DFT results

PBEsol gives ordered In$_{0.5}$AlGa$_{0.5}$PBi (No. 38) an E$_{form}$ of -0.07 eV/atom.

PBEsol predicts that RbKMgCl4 (I4mm) has an E$_{form}$ of -1.99 eV/atom.

PBEsol predicts that Lu10CuAu (I4/mmm) (remark: without LO-TO splitting) has a highest optical phonon frequency at Γ of 118 cm^-1.

HSE06 predicts that Ca3GaN3 (P4/mmm) has an E$_{form}$ of -0.64 eV/atom.